Simulation summary

Q: What does hybrid DFT (HSE06) give for LiC2N3 (Cmc21)?
A: The calculated direct band gap is 6.34 eV.

Task: estimate the hybrid DFT (HSE06) result for Li₂AgLuCl₆ (C2/m).
Answer: calculated direct band gap 5.06 eV

Q: What does hybrid DFT (HSE06) give for Mn₂SiO₆ (P4₂/mnm)?
A: The calculated direct band gap is 2.13 eV.

Q: What does hybrid DFT (HSE06) give for Bi₂Ge₅Te₈ (P-3m1)?
A: The calculated direct band gap is 0.78 eV.